cubic La5Ru3Zn2 [I213] by r²SCAN => interband ε2 (0.5 eV) 60, interband ε2 (0.75 eV) 40, interband ε2 (1 eV) 34, interband ε2 (1.25 eV) 31, interband ε2 (1.5 eV) 34, interband ε2 (2 eV) 26
rhombohedral Ag6In [R-3] by r²SCAN => mean Bader charge (Ag) -0.05 e, mean Bader charge (In) 0.31 e
RuIrBi6 [C2/m] by r2SCAN+rVV10 => volume 28 Å³/atom
rhombohedral MgPt3(SO4)6 [R3] by HSE06 => computed least direct gap 2.17 eV
orthorhombic AgHg2BS4 [Pmn21] by r²SCAN => mean Bader basin volume (Ag) 21.5 Å³, mean Bader basin volume (Hg) 23.7 Å³, mean Bader basin volume (B) 3.8 Å³, mean Bader basin volume (S) 23.5 Å³
tetragonal MnAu4 [I4/mmm] by r²SCAN => resistivity times mean free path along worst axis 13.6 ×10⁻¹⁶ Ω m²
monoclinic KSb2F7 [P21/c] by r2SCAN+rVV10 => gap slope with pressure -6.3 meV/GPa, computed gap slope with log volume 0.17 eV, hydrostatic bulk modulus 26.2 GPa
tetragonal RuSe [P4/nmm] by r2SCAN+rVV10 => nearest neighbours (Ru–Se) 2.41 Å
Pu3Co [Cmcm] by r²SCAN => interband ε2 (0.5 eV) 87, interband ε2 (0.75 eV) 72, interband ε2 (1 eV) 58, interband ε2 (1.25 eV) 45, interband ε2 (1.5 eV) 38, interband ε2 (2 eV) 27
Bi3O3S [R-3] by r²SCAN => permittivity at 633 nm (ε1) 3.7, permittivity at 633 nm (ε2) 3.2
orthorhombic Ti3Rh4In [Pmma] by r²SCAN => permittivity at 633 nm (ε1) 9.8, permittivity at 633 nm (ε2) 17
triclinic Sr(IO3)2 [P-1] by r²SCAN => mean electron effective mass 2.40 m_e